tetragonal ThAu$_{2}$Ge$_{2}$ [I4/mmm, #139], 197Au Mössbauer spectrum | r2SCAN | Mössbauer quadrupole splitting of gold: -1.37 mm/s | electric field gradient (EFG) V$_{zz}$ at gold nuclei: -12.9 ×10²¹ V/m² | asymmetry parameter η of the Au EFG tensor: 0.00
SrGeS2 [Pm] | r2SCAN | Sr a-axis RMS displacement at 298 K: 0.094 Å | b-axis RMS displacement of Sr at 298 K: 0.091 Å | u$_{rms}$ of Sr along c at 298 K: 0.109 Å | Ge a-axis RMS displacement at 298 K: 0.116 Å | b-axis RMS displacement of Ge at 298 K: 0.112 Å | u$_{rms}$ of Ge along c at 298 K: 0.097 Å
tetragonal Cr$_{2}$Pd$_{9}$Cu [P4/mmm, #123] | r²SCAN + spin-orbit coupling | anisotropy constant K: -0.55 MJ/m³ | magnetocrystalline anisotropy energy: -0.30 meV per magnetic atom
Li2ZnSnS4 [Pc] | r2SCAN | polaron-renormalised hole mass: 1.8 m_e
tetragonal SrMgAu [P4/nmm, #129] | r2SCAN | electric field gradient (EFG) V$_{zz}$ at gold nuclei: -5.06 ×10²¹ V/m² | asymmetry parameter η of the Au EFG tensor: 0.00 | Au quadrupolar coupling magnitude: 66.9 MHz | highest Au NQR frequency: 33.5 MHz
alpha-SnSe | MS2 | E$_{f}$: -0.41 eV per atom [measured: formation enthalpy -88.7 kJ/mol (298.15 K)]
LaNiIrAs2 [P4/nmm] | r2SCAN | electric field gradient (EFG) V$_{zz}$ at iridium nuclei: -7.71 ×10²¹ V/m² | asymmetry parameter η of the Ir EFG tensor: 0.00 | Ir quadrupolar coupling magnitude: 152 MHz | highest Ir NQR frequency: 76.1 MHz
tetragonal TaVAl$_{2}$ [I4/mmm, #139] | r2SCAN | energy above the hull (EAH): 74 meV per atom